| formula | system | method | remark | lower limit of log10 of the uptake rate on Mo(110) over that on Si3N4 (250 °C) | upper limit of log10 of the uptake rate on Mo(110) over that on Si3N4 (250 °C) |
|---|---|---|---|---|---|
| bare Mo(110) versus amorphous Si3N4 with 4.3 NH2 and 4.3 NH per nm² | initial uptake of MoCl5 after the inhibitor pivalic acid (100 Pa; a full layer wherever it stays), precursor at 10 Pa | transition-state theory on optB88-vdW//r2SCAN+rVV10 (no better than guessing on published processes) | r2SCAN+rVV10 missed its lab check on sticking probabilities; first steps on ideal surfaces, not a film's selectivity; one patch of a glass that a learned potential made; the limits are for a further step that takes 1 s or no time; the slab has a lower form; this approach missed its lab check on selectivity; uptake on Si3N4 may be too low | 53.0 | 55.6 |